Simulation summary

Calculations on the dissociation of adsorbed SiI3OCH3 into adsorbed SiI2OCH3 and I on the O-covered, Si-terminated NbSi2(10-12) surface (11.7 O nm⁻²) (1.53 nm² surface supercell) with r2SCAN+rVV10//rev-vdW-DF2 (remark: the same calculation in rev-vdW-DF2 missed its lab check on clean surfaces' barriers; the layer has a lower arrangement that the search missed; the surface itself rearranges; the layer rearranges into a higher form than its reference, and a lower one may exist; may include a further rebuilding of the surface; it binds differently on the clean surface) yield a ΔETS relative to the clean surface (gas-phase reference for both) of 0.58 eV. With harmonic transition-state theory on optB88-vdW//rev-vdW-DF2, we obtain for the dissociation of adsorbed SiHCl3 into adsorbed SiCl3 and H on the Cl-covered, Si-terminated Mo3Si(110) surface (8.9 Cl nm⁻²) (1.35 nm² surface supercell) (remark: the same calculation in rev-vdW-DF2 missed its lab check on clean surfaces' barriers; the layer rearranges into a higher form than its reference, and a lower one may exist; DFT didn't follow the whole path; may be too fast, as any rise to the separated fragments isn't counted) a 200 °C forward rate constant, log10(k/s⁻¹) of -18.3, a 300 °C forward rate constant, log10(k/s⁻¹) of -13.1, a 400 °C forward rate constant, log10(k/s⁻¹) of -9.5 and a decadic logarithm of the reactive sticking coefficient at 300 °C in the absence of blocking by the layer of -26.1.